First-principles data

According to r2SCAN+U, F₇V₂ (C2/c) has a Bader volume averaged over V sites of 7.2 Å^3 and a Bader volume averaged over F sites of 14.9 Å^3.

According to r2SCAN+rVV10, In₂NiSe₄ (P1) has a Bader volume averaged over Ni sites of 14.4 Å^3, a Bader volume averaged over In sites of 20.7 Å^3 and a Bader volume averaged over Se sites of 31.6 Å^3.

According to r2SCAN+rVV10, In₂Li₂Se₆Si (Cc) has a Bader volume averaged over Li sites of 4.1 Å^3, a Bader volume averaged over In sites of 19.8 Å^3, a Bader volume averaged over Si sites of 7.6 Å^3 and a Bader volume averaged over Se sites of 36.9 Å^3.

At the r2SCAN level, Al₇La₃Ni₂ (R3̄m) shows a Bader volume averaged over La sites of 22.8 Å^3, a Bader volume averaged over Ni sites of 22.9 Å^3 and a Bader volume averaged over Al sites of 17.2 Å^3.

According to r2SCAN, Ba₄F₁₉Zn₆ (I23) has a Bader volume averaged over Ba sites of 23.9 Å^3, a Bader volume averaged over Zn sites of 9.1 Å^3 and a Bader volume averaged over F sites of 14.3 Å^3.

At the r2SCAN+rVV10 level, KNbOBr2Cl2 (C2) shows a Bader volume averaged over K sites of 20.5 Å^3, a Bader volume averaged over Nb sites of 10.8 Å^3, a Bader volume averaged over O sites of 15.1 Å^3, a Bader volume averaged over Br sites of 35.4 Å^3 and a Bader volume averaged over Cl sites of 30.8 Å^3.

According to r2SCAN, Ag₂Pd₁₅Y₂ (R3̄m) has a Bader volume averaged over Y sites of 15.7 Å^3, a Bader volume averaged over Pd sites of 17.1 Å^3 and a Bader volume averaged over Ag sites of 17.0 Å^3.

At the r2SCAN+U level, Br₆CsLi₂U (C2/c) shows a Bader volume averaged over Cs sites of 40.1 Å^3, a Bader volume averaged over Li sites of 4.1 Å^3, a Bader volume averaged over U sites of 23.4 Å^3 and a Bader volume averaged over Br sites of 45.2 Å^3.

At the r2SCAN level, Au₄CeZn₂ (I4/mmm) shows a Bader volume averaged over Ce sites of 19.1 Å^3, a Bader volume averaged over Au sites of 21.5 Å^3 and a Bader volume averaged over Zn sites of 13.0 Å^3.

At the r2SCAN+rVV10 level, Ba₂MnSe₅Th (Cmc2₁) shows a Bader volume averaged over Ba sites of 27.2 Å^3, a Bader volume averaged over Mn sites of 14.8 Å^3, a Bader volume averaged over Th sites of 22.0 Å^3 and a Bader volume averaged over Se sites of 35.8 Å^3.

According to r2SCAN, Al₂Au₃Cu₃ (Immm) has a Bader volume averaged over Cu sites of 12.9 Å^3, a Bader volume averaged over Au sites of 21.8 Å^3 and a Bader volume averaged over Al sites of 6.6 Å^3.

At the r2SCAN+rVV10 level, Cl₁₀H₃₀N₁₀ReRu₂ (C2/m) shows a Bader volume averaged over Ru sites of 13.1 Å^3, a Bader volume averaged over Re sites of 13.2 Å^3, a Bader volume averaged over N sites of 14.1 Å^3, a Bader volume averaged over H sites of 3.4 Å^3 and a Bader volume averaged over Cl sites of 29.5 Å^3.

According to r2SCAN+rVV10, RbSiTe3 (P-1) has a Bader volume averaged over Rb sites of 30.2 Å^3, a Bader volume averaged over Si sites of 15.9 Å^3 and a Bader volume averaged over Te sites of 45.7 Å^3.

At the r2SCAN+rVV10 level, Cd3AsI3 (Pm) shows a Bader volume averaged over Cd sites of 24.1 Å^3, a Bader volume averaged over As sites of 33.2 Å^3 and a Bader volume averaged over I sites of 49.8 Å^3.

At the r2SCAN level, In₂RhZr₆ (P6̄2m) shows a Bader volume averaged over Zr sites of 18.9 Å^3, a Bader volume averaged over Rh sites of 26.3 Å^3 and a Bader volume averaged over In sites of 29.2 Å^3.

According to r2SCAN, AlFe₂GaRh₄ (P4/mmm) has a Bader volume averaged over Fe sites of 10.0 Å^3, a Bader volume averaged over Rh sites of 17.6 Å^3, a Bader volume averaged over Ga sites of 11.1 Å^3 and a Bader volume averaged over Al sites of 5.5 Å^3.

At the r2SCAN level, CaNi₁₀Ta (Pmmm) shows a Bader volume averaged over Ca sites of 12.1 Å^3, a Bader volume averaged over Ta sites of 14.5 Å^3 and a Bader volume averaged over Ni sites of 12.5 Å^3.

According to r2SCAN, F₆GaSr (Fm3̄m) has a Bader volume averaged over Sr sites of 17.9 Å^3, a Bader volume averaged over Ga sites of 6.3 Å^3 and a Bader volume averaged over F sites of 17.3 Å^3.

At the r2SCAN level, MoPdPt (Pmmn) shows a Bader volume averaged over Mo sites of 13.1 Å^3, a Bader volume averaged over Pd sites of 15.2 Å^3 and a Bader volume averaged over Pt sites of 16.6 Å^3.

At the r2SCAN level, Ba3Pt8In (R3m) shows a Bader volume averaged over Ba sites of 21.2 Å^3, a Bader volume averaged over Pt sites of 20.4 Å^3 and a Bader volume averaged over In sites of 19.2 Å^3.

According to r2SCAN, Au₃Mg₅ (I4/mcm) has a Bader volume averaged over Mg sites of 7.3 Å^3 and a Bader volume averaged over Au sites of 39.3 Å^3.

At the r2SCAN level, GeRh₄Zn₂Zr (P4/mmm) shows a Bader volume averaged over Zr sites of 12.1 Å^3, a Bader volume averaged over Rh sites of 16.9 Å^3, a Bader volume averaged over Zn sites of 11.2 Å^3 and a Bader volume averaged over Ge sites of 12.6 Å^3.

At the r2SCAN level, PdPtZr₄ (Cmmm) shows a Bader volume averaged over Zr sites of 17.1 Å^3, a Bader volume averaged over Pd sites of 22.6 Å^3 and a Bader volume averaged over Pt sites of 26.1 Å^3.

According to r2SCAN, B₄OsY (Pbam) has a Bader volume averaged over Y sites of 12.4 Å^3, a Bader volume averaged over Os sites of 15.5 Å^3 and a Bader volume averaged over B sites of 8.3 Å^3.